Computed values

We ran GGA-PBEsol on In2Ga2AlP2As3 (Cm) and found that its CBM effective mass is 0.05 m_e.
When Li4 O6 Ti1 Zr1 (C2, #5) is calculated with PBE+U, the CBM effective mass is 0.98 m_e.
We ran r2SCAN+rVV10 on an atomically thin sheet of ε-InSe (number of layers: 3) and found that its CBM effective mass is 0.16 m_e.
We ran LAK on BaSrPb2O6 (Imm2) and found that its CBM effective mass is 0.48 m_e.
We ran GGA-PBE on an atomically thin sheet of rhombohedral Bi$_{2}$Se$_{3}$ (R$\bar{3}$m, #166) (number of layers: 2) and found that its CBM effective mass is 0.11 m_e.
When In5GaSe6 (Cm) is calculated with PBE+D3(BJ), the CBM effective mass is 0.07 m_e.
We ran GGA-PBEsol on Al5 As5 In1 P1 (Cm, #8) (remark: doubtful) and found that its CBM effective mass is 0.31 m_e.
We ran GGA-PBE on Mg2CdZnO4 (Cm) and found that its CBM effective mass is 0.22 m_e.
We ran WC on Ga1 In1 S1 Se1 (R3m, #160) and found that its CBM effective mass is 0.12 m_e.
We ran GGA-PBE on an atomically thin sheet of Pt1 S2 Se2 Sn1 (Pm, #6) (1L) and found that its CBM effective mass is 0.50 m_e.
When Ge1 Pt4 Si3 Ti4 (P$\bar{4}$3m, #215) is calculated with GGA-PBEsol, the CBM effective mass is 0.54 m_e.
We ran GGA-PBEsol on As2 Ga2 In1 P1 (Cm, #8) and found that its CBM effective mass is 0.03 m_e.
When S4 Sn1 Zr1 (Imma, #74) is calculated with PW91 (remark: doubtful: the gap is so narrow that the bands may be inverted), the CBM effective mass is 0.21 m_e.
We ran PBE+D3(BJ) on defect stannite ZnIn$_{2}$Se$_{4}$ (I$\bar{4}$2m, #121) and found that its CBM effective mass is 0.10 m_e.
When Au1 Br1 I2 Rb1 (P$\bar{1}$, #2) is calculated with GGA-PBEsol (remark: doubtful: the gap is so narrow that the bands may be inverted), the CBM effective mass is 0.12 m_e.
We ran LDA (VWN) on an atomically thin sheet of 2H-SnS$_{2}$ (P$\bar{3}$m1, #164) (1L) and found that its CBM effective mass is 0.37 m_e.
When a sheet of GeSb2Se2Te2 is calculated with GGA-PBE, the CBM effective mass is 0.10 m_e.
We ran GGA-PBEsol on alpha-quartz SiO$_{2}$ (P3$_{2}$21, #154) and found that its CBM effective mass is 0.50 m_e. As measured, SiO2 (amorphous) has an electron mass of 0.5 m_e (film, tunnelling effective mass, thermally grown thin oxide, Fowler-Nordheim tunnelling).
When Cs1 F6 Ge1 Rb1 (F$\bar{4}$3m, #216) is calculated with GGA-PBEsol, the CBM effective mass is 0.68 m_e.
We ran PBE+D3 on B3 Li1 S6 Sr1 (Cc, #9) and found that its CBM effective mass is 1.98 m_e.
When a sheet of BiSbTe3 (P2/m) (1 layer) is calculated with PBE+D3(BJ), the CBM effective mass is 0.10 m_e.
We ran PBE+D3(BJ) on an atomically thin sheet of Bi2 S2 Se1 (Pm, #6) (number of layers: 2) and found that its CBM effective mass is 0.14 m_e.
When Hf3ZrS4Se4 (Pm) is calculated with GGA-PBE, the CBM effective mass is 0.45 m_e.
We ran PBE+D3(BJ) on 4H-GaSe and found that its CBM effective mass is 0.11 m_e. Experiment gives GaSe (phase not stated) an electron mass of 0.5 m_e (in the basal plane).